Simulation summary

We ran PBE on yttrium cobaltite (YCoO3) [#167] and found that its shear modulus (Hill average) is 87.30 GPa, its Young's modulus (Hill average) is 228.4 GPa, its elastic constant C11 is 329.8 GPa, its elastic constant C12 is 176.1 GPa, its elastic constant C13 is 131.3 GPa and its elastic constant C33 is 268.9 GPa.